Simulation summary

| Crystal | Space group | Case | Theory | Remark | Result |
|---|---|---|---|---|---|
| SiH3(NMe2) adsorbed on bare β-Si3N4(0001) | - | coverage 0.67 per nm², reacted: split into SiC2H8N (on N and Si) and H (on Si), 1 Si-H bond opened | r2SCAN+rVV10 | not checked against measurements; the surface is metastable, as it has a lower form; other products may be lower | reactive adsorption energy from the gas (negative if exothermic) -5.63 eV |
| Rh | Fm-3m | interstitial fluorine, lowest-energy site, F coordinated by 4 Rh, relative to gas-phase F2 | r²SCAN | not checked against measurements | dissolution energy neglecting zero-point vibrations 2.36 eV; solution energy E_sol including zero-point energy 2.41 eV |
| Mo(110), with half a layer of O in threefold hollows (2×1) | - | F atom (bonded to Mo; F-Mo 1.86 Å) of intact adsorbed MoF6, coverage 0.89 per nm² | RPBE ΔSCF on r2SCAN+rVV10 geometries | not checked against measurements; partly dissociated, with a bond stretched by over 18%; at best metastable, as a reacted form is lower; a bond of the surface opens | F 1s binding energy shift relative to F bonded to Mo in gas-phase MoF6 (work function of the adsorbate-free surface added) -4.38 eV |
| gas-phase dissociative ionization e⁻ + GaMe2F → GaMe2 + F⁺ + 2 e⁻ | - | - | PBE0-D3(BJ)//ωB97X-D3(BJ) | not checked against measurements | 0 K thermochemical threshold energy 23.09 eV |
| bare Ru(0001) slab | - | reaction C2F3O2* → CF3* + CO2 at a full inhibitor layer of CF3COOH (bound by CF3COOH → C2O2F3* + ½ H2; 6.3 per nm²), 1.57 nm² periodic slab model | RPBE//r2SCAN+rVV10 | r2SCAN+rVV10 missed its lab check on layers' densities and losses; other bonds change too; the gaseous product is hardly bound there | energy of reaction to the adsorbed products 2.21 eV |
| reaction Rh(acac)3* → Rh(CH3C(O)CHC(CH2)O)(acac)2* + H* on Si-terminated MnP-type RhSi(011) (axes b < a < c) | - | acac: acetylacetonate | harmonic transition-state theory on RPBE//rev-vdW-DF2 | the barrier may be too low, as DFT didn't follow the whole path; the reactant is unbound in this method, so this means little | log₁₀ of the forward rate constant kf (s⁻¹) at 200 °C 3.2; log₁₀ of the forward rate constant kf (s⁻¹) at 300 °C 4.8; log₁₀ of the forward rate constant kf (s⁻¹) at 400 °C 5.9 |
| gas-phase reaction Al(iPr-amd)(C2H5)2 → AlH(iPr-amd)(C2H5) + C2H4 | - | iPr-amd: N,N'-diisopropylacetamidinate | rev-vdW-DF2//PBE0-D3(BJ) | the same calculation in ωB97M-V missed its lab check | molar reaction enthalpy at 298 K 114.5 kJ/mol |
| F-43m InAs host with beryllium incorporated at 1.56% of the indium lattice positions (2.8×10²⁰ cm⁻³) | - | periodic impurity array (q = 0), undoped r2SCAN+rVV10 latt. params., w/o SOC | r²SCAN | the same calculation in HSE06 missed its lab check | computed change in Eg on adding as many holes to the undoped host in jellium 0.005 eV; optical band gap widening (undoped host, same hole concentration, jellium background) 0.252 eV; optical effective mass of the undoped host with the same number of holes in a jellium background 0.470 mₑ; unscreened plasma energy of the undoped host at the same hole concentration with a jellium background 0.903 eV |
| a-InZnO (In:Zn = 1:2) | - | Zn atom (bonded to 5 O; to 4 O without the defect; 3.99 Å from the defect) at an O vacancy holding one H (charge +1; as H on metal; the missing O was bonded to 2 In and 2 Zn; nearest metals Zn at 2.0 Å, Zn at 2.1 Å, In at 2.1 Å, In at 2.4 Å and Zn at 3.4 Å) | r²SCAN | not checked against measurements; a learned potential made the glass; without the cell's charged background, about 0.2 eV higher per unit of positive charge; with the core hole its sign may differ | initial-state contribution to the Zn 1s binding energy shift from the average over Zn atoms in the defect-free film 0.16 eV; ΔEB(Zn 1s, initial state) with respect to the same site in the defect-free cell 0.04 eV |
| 4H-SiC | P63mc | As on Si's site next to interstitial O, in its lowest form at each charge | HSE | not checked against measurements | ΔE_form at ε_vol = -1.5% (hydrostatic), q = +1, EF at VBM 261 meV; ΔE_form at ε_vol = +1.5% (hydrostatic), q = +1, EF at VBM -253 meV; change in defect formation energy at -2% biaxial strain in the (001) plane for charge state +1, with the Fermi level at the VBM 261 meV; change in defect formation energy at +2% biaxial strain in the (001) plane for charge state +1, with the Fermi level at the VBM -104 meV; formation enthalpy change of the defect in charge state +1 with uniaxial loading along [100] to -1% strain, preferred orientation, Fermi energy at the valence-band edge 72 meV; formation enthalpy change of the defect in charge state +1 with uniaxial loading along [100] to +1% strain, preferred orientation, Fermi energy at the valence-band edge -19 meV |
| Cu in place of one W atom 1.5 Å below the W(100) surface | - | - | rev-vdW-DF2 | - | height of the copper atom over the uppermost atoms of the pristine surface -1.59 Å; distance of Cu from the ideal lattice position 0.19 Å; nearest-neighbor Cu–W distance 2.58 Å; AIM atomic charge q_Cu -0.28 e; maximum host-atom displacement 0.12 Å |
| adsorbed SiH2Cl on the silicon-terminated (210) surface of HfSi (indexed with b < c < a) | - | - | rev-vdW-DF2 | - | net Bader charge of the adsorbate -0.72 e; ΔΦ upon adsorption (1 adsorbate per 1.07 nm²) 0.22 eV; highest adsorbate normal-mode frequency (harmonic approximation) 2084 cm-1 |
| clean AlN(10-10) | - | Al atom (in C2H6Al; bonded to 2 C, and to 2 N of the surface) of reacted AlMe3 (split into C2H6Al (on Al and N) and CH3 (on Al)), at a coverage of 1.08/nm² | HSE06 ΔSCF on r2SCAN+rVV10 geometries | its lab check passed, but had no case like this; other products may be lower | Al 2p3/2 binding energy shift relative to the substrate peak 1.09 eV |
| gaseous IrH(CO)4⁻ | - | doublet, anion of: tetracarbonylhydridoiridium | ωB97X-D3(BJ) | - | Hirshfeld charge on Ir -0.09 e; Hirshfeld charge on H -0.09 e; minimum Hirshfeld charge on a single CO ligand -0.35 e; Hirshfeld charge of the most positive CO ligand -0.16 e; Ir Hirshfeld spin population 0.18; H Hirshfeld spin population 0.04 |
| the third transition state in the aqueous cleavage of the Si-N bond of Si(NHSiH3)2F-NHSiH3 (a cluster model of silicon nitride) by water (helped by NH4⁺) | - | 3 further explicit waters, etchant at 1 mol/L, associative path; at this point: 2 H transfers | ωB97M-V/SMD//B3LYP-D4 | - | Wiberg bond order (WBO) of the silicon–nitrogen bond to the leaving group 0.80; net atomic charge of the silicon centre from intrinsic atomic orbitals 1.79 e; IAO charge q(N) of the leaving atom -1.17 e |
| bare InP(110) surface | - | reaction Mg (adatom) + In (top layer) → Mg (top layer) + In (adatom) (an adatom's exchange into the top layer), 1.47 nm² simulation cell | transition-state theory on RPBE//r2SCAN+rVV10 | not checked against measurements; its electronic state is in doubt | log10 of the rate constant in s⁻¹ at 400 °C 7.6; log10 of the rate constant in s⁻¹ at 550 °C 8.6; log10 of the rate constant in s⁻¹ at 700 °C 9.3 |
| bare Si(100) p(2×2) surface with tilted dimers | - | C atom (bonded to 3 H and C) of intact adsorbed acetic acid, at a coverage of 0.85/nm² | HSE06 ΔSCF on r2SCAN+rVV10 geometries | not checked against measurements | C 1s XPS chemical shift referenced to the C atom bonded to C and 3 H in the free AcOH molecule -2.21 eV |
| N(CH3)4⁺-assisted Ge–Si cleavage by aqueous OH⁻ in the Ge(SiH3)(OH)2-SiH3 model of SiGe | - | 3 additional explicit water molecules, 1 M preassociated etchant, associative pathway | ωB97M-V/SMD//B3LYP-D4 | this method missed its lab check | ΔE_elec of the product complex vs. separated reactants -78.2 kJ/mol |
| TiS | P-6m2 | structure optimized with r2SCAN | HSE | - | ρ₀λ product along a (constant mean free path approximation) 95.6 ×10⁻¹⁶ Ω m²; product of bulk resistivity and electron mean free path for current along c, with constant mean free path 112 ×10⁻¹⁶ Ω m²; ρλ product (constant mean free path, from the direction-averaged conductivity) 100 ×10⁻¹⁶ Ω m² |
| NO adsorbed on fluorinated monoclinic HfO2(-111), with 18.3 F per nm² | - | coverage 0.76 per nm², intact | r2SCAN+rVV10 | the surface is metastable, as it has a lower form | net Bader charge of the adsorbate 0.06 e; vacuum energy level shift on adsorption -0.26 eV; adsorbate spin magnetic moment from Hirshfeld partitioning (absolute value) 0.89 μ_B |
| gas-phase reaction WCl3 → WCl2 + Cl | - | - | PBE0-D3(BJ) | - | d(W-Cl) to the leaving ligand in the reactant 2.238 Å; total Wiberg-Mayer bond order to the leaving ligand 1.00; relaxed bond force constant k_relaxed for the bond that dissociates 288 N/m; atoms-in-molecules (AIM) charge on the leaving ligand in the reactant -0.54 e; De (frozen fragment geometries) 444 kJ/mol |
| am-Ga2O3 | - | Ga atom (bonded to 5 O; 3.71 Å from the defect) at interstitial H (charge -1; as H on metal; nearest metals Ga at 1.6 Å, Ga at 2.8 Å, Ga at 2.9 Å, Ga at 3.0 Å and Ga at 3.2 Å) | r²SCAN | not checked against measurements; a learned potential made the glass; usually not the lowest form at this charge; without the cell's charged background, about 0.2 eV higher per unit of positive charge; with the core hole its sign may differ | initial-state contribution to the Ga 1s binding energy shift from the average over Ga atoms in the defect-free film 0.18 eV; ΔEB(Ga 1s, initial state) with respect to the same site in the defect-free cell 0.02 eV |
| ZrO2 | Pca2_1 | gold replacing zirconium | r²SCAN | - | nearest-neighbor Au-O distance (charge state -3) 2.07 Å; displacement of Au from the lattice site in charge state -3 1.06 Å |
| bare Mo(110) versus amorphous SiO2 with 4.1 OH per nm² | - | initial uptake of Mo(CO)6 after the inhibitor benzotriazole (100 Pa; a full layer wherever it stays), precursor at 10 Pa | transition-state theory on optB88-vdW//r2SCAN+rVV10 (no better than guessing on published processes) | r2SCAN+rVV10 missed its lab check on sticking probabilities; first steps on ideal surfaces, not a film's selectivity; one patch of a glass that a learned potential made; the slab has a lower form; this approach missed its lab check on selectivity; uptake on Mo(110) is rough; uptake on SiO2 may be too low | log10 of the ratio of the uptake rate on Mo(110) to that on SiO2 at 150 °C 7.1 |